Simulation summary

compound & space group & method & remark & energy of mixing ΔE$_{mix}$ (reference states: ZrSe$_{2}$Cl$_{2}$ and ZrTe$_{2}$Cl$_{2}$, both in space group C2/m) [meV per atom] \\
\hline
monoclinic Cl$_{2}$SeTeZr & Cm, No. 8 & LDA & doubtful: it includes the strain energy of another functional's geometry & -0.796 \\